First-principles data

## HgTeSe2 (space group C2/m, monoclinic), neutral Te on the Hg site, relative to the pure elements, supercell of 36 atoms
r²SCAN+D4 results
remark: doubtful: it includes the strain energy of another functional's geometry
E_form: 1.1 eV

## ordered Zr0.5Ti0.5O2, slab model of the (110) surface, ~7 Å thick ({100} of the parent tetragonal lattice), outermost O replaced by Se
DFT-PBEsol results
mean nearest-neighbor separation: 2.070 Å
thickness t measured between outermost atomic centres: 8.025 Å
distance from a substituted site to the nearest host atom in the film: 2.443 Å

## Ba2ZnSn (space group Fm-3m), Ca substituting for Ba, 1 in 16
r²SCAN50 results
remark: doubtful
calculated width of the largest electronic gap close to E_F: 1.793 eV
calculated electronic gap between occupied and empty levels: 1.793 eV

## V2WSi6 (space group C222, orthorhombic), neutral vanadium on the Si site (10-fold site), 36 atoms/cell
DFT-PBEsol results
D(E) averaged from about 0.4 eV below to about 0.4 eV above E_F: 0.428 states/eV per atom